First-principles data

r²SCAN+rVV10 predicts that HfI4 on clean Ta-terminated θ-TaN(0001) (coverage 1.12 × 10¹⁴ cm⁻², molecular state) (remark: partly dissociated, with a bond stretched by over 18%; the surface is metastable, as it has a lower form) has a d_min(I_ads-Ta_surf) of 2.80 angstrom, a d_min(Hf_ads-Ta_surf) of 2.77 angstrom and a largest Δr(Hf–I) upon adsorption of 0.551 angstrom.
rev-vdW-DF2 gives adsorbed SiBr2I2 on Si-terminated TaSi2(10-12) a d_min(I–Ta), adsorbate I to surface Ta of 3.04 angstrom, a d_min(I–Si), adsorbate I to surface Si of 3.13 angstrom, a maximum Br–Si bond distance in the adsorbate of 2.23 angstrom and a maximum Si–I bond distance in the adsorbate of 2.55 angstrom.